## Si0.5Ge0.5(100), with OH on each dimer's Si and H on its Ge, on alternate sides of the row, surface Ge atom (bonded to H and 2 Ge, and to C of the adsorbate; 1.5 Å below the adsorbate-free surface's top heavy atom) beside reacted hexafluorobutadiene (inserted into a surface Ge-Si bond), coverage 0.82 per nm²
r²SCAN ΔSCF on r²SCAN+rVV10 geometries results
remark: its lab check passed, but had no case like this; one random arrangement of the alloy; a 3p hole stands in for the 3d one; other products may be lower
core-level Ge 3d5/2 binding energy (from the vacuum level of the adsorbate-free surface, calibrated to one measured line): 33.95 eV
core-level Ge 3d5/2 binding-energy shift (relative to the substrate's own line): 0.63 eV
initial-state part of the Ge 3d5/2 shift (relative to the substrate's own line): 0.32 eV
final-state (screening) part of the Ge 3d5/2 shift (relative to the substrate's own line): 0.31 eV

## clean Ge(100)-p(2×2) surface with asymmetric dimers, surface Ge atom (bonded to 3 Ge, and to Cl of the adsorbate; 0.6 Å below the adsorbate-free surface's top heavy atom; one of 4 alike) beside intact adsorbed MoOCl4, 0.78 nm⁻² coverage
r²SCAN ΔSCF on r²SCAN+rVV10 geometries results
remark: its lab check passed, but had no case like this; a 3p hole stands in for the 3d one; at best metastable, as a reacted form is lower
core-level Ge 3d5/2 binding energy (from the vacuum level of the adsorbate-free surface, calibrated to one measured line): 34.27 eV
core-level Ge 3d5/2 binding-energy shift (relative to the substrate's own line): 0.47 eV
initial-state part of the Ge 3d5/2 shift (relative to the substrate's own line): 0.41 eV
final-state (screening) part of the Ge 3d5/2 shift (relative to the substrate's own line): 0.06 eV

## amorphous HfO2 with 6.7 OH per nm², Ge atom (bonded to 4 Cl, and to 2 O of the surface) of intact adsorbed GeCl4, coverage 0.84 per nm²
PBEsol ΔSCF on r²SCAN+rVV10 geometries results
remark: its lab check passed, but had no case like this; one small patch, and a learned potential made the glass; a 3p hole stands in for the 3d one; at best metastable, as a reacted form is lower
core-level Ge 3d5/2 binding energy (from the vacuum level of the adsorbate-free surface, calibrated to one measured line): 36.29 eV